compound  symmetry  case  functional  remark  result
amorphous SiO2 with 4.1 OH per nm²  -  etch step (*O)3SiF + PF5(g) → (*O)2SiF2 + *OPF4 (PF5 breaking the Si-O back bond), at the Si that starts bonded to F at 1.58, O at 1.60, O at 1.61 and O at 1.63 Å, whose 1.60 Å bond breaks, 1.45 nm² cell  transition-state theory on RPBE//r2SCAN+rVV10  r2SCAN+rVV10 missed its lab check on barriers; one patch of a glass that a learned potential made; one site of one small amorphous model; the reference surface relaxed to a lower form; the surface is metastable, as it has a lower form  log10 of the reaction rate per free site in s⁻¹ from the gas phase at 1 Torr and 25 °C -32.2; log10 of the reaction rate per free site in s⁻¹ from the gas phase at 1 Torr and 250 °C -18.5; log10 of the reaction rate per free site in s⁻¹ from the gas phase at 1 Torr and 600 °C -11.1
dititanium nitride  P4<sub>2</sub>/mnm, #136  substitutional In on the N site (InN)  DFT (r2SCAN)  -  local magnetic moment on In 0 μB; relaxation volume 28.3 Å³; minimum In-Ti distance 2.40 Å